Computed values

| compound | symmetry | functional | heat of formation [eV per atom] |
|---|---|---|---|
| CeNb2C3 | P-3m1 | DFT-r2SCAN | -0.54 |
| Ac2ScAlO6 | R-3 | DFT-r2SCAN | -3.71 |